Simulation summary

| crystal | system | method | remark | core-level Ru 3d5/2 binding-energy shift (relative to the substrate's own line) [eV] |
|---|---|---|---|---|
| clean RuAl(110) surface | surface Ru atom (bonded to H, 6 Al and 4 Ru, and to C of the adsorbate; 0.1 Å above the adsorbate-free surface's top heavy atom) beside reacted SiHMe3 (split into C2H6Si (on Ru), H (on Ru) and CH3 (on Ru)), areal coverage of 1.00 per square nanometer | RPBE ΔSCF on r2SCAN+rVV10 geometries | its lab check passed, but had no case like this; other products may be lower | 0.12 |